Simulation summary

[HSE] silicon dangling bond with back bonds to two oxygen atoms and one silicon atom near the interface of SiO2 with Si0.75Ge0.25(110) strained to match the silicon lattice, 1.4 Å into the amorphous SiO2 from interface 1, total charge 0, reaction: Si-H + HCl → Si-Cl + H2 (remark: one path at one site in one model; not checked against measurements): barrier for the forward reaction = 1.33 eV
[HISS] Si dangling bond back-bonded to two Si and one O near the Al2O3/Si(001) interface, 0.6 Å into the Si from interface 2, the lower (001) face of Si against Al2O3, total charge 0, reaction: Si-H + HF → Si-F + H2 (remark: one path at one site in one model; not checked against measurements): barrier for the forward reaction = 0.54 eV, reverse barrier = 1.62 eV, ΔE_rxn = -1.08 eV
[HISS] oxygen vacancy (V_O) close to the interface between amorphous La2O3 and amorphous SiO2, 1.2 Å into the amorphous SiO2 from interface 1, total charge 0, reaction: Si-Si + H2O → Si-OH + H-Si (remark: one path at one site in one model; a route with other bond changes is lower; the reactants have a lower arrangement; not checked against measurements): barrier for the forward reaction = 1.83 eV
[r2SCAN+rVV10] a Ga dangling bond (backed by three N) near the interface of SiO2 on the polar faces of Al0.25Ga0.75N, 0.6 Å into the Al0.25Ga0.75N from interface 1, the metal face, (0001), of Al0.25Ga0.75N against SiO2, total charge 0, reaction: among the atoms of Ga• + NH3, a step that breaks N-H and forms Ga-H (remark: one path at one site in one model; a more direct path may be much lower; not checked against measurements): barrier for the forward reaction = 1.32 eV, reverse barrier = 0.05 eV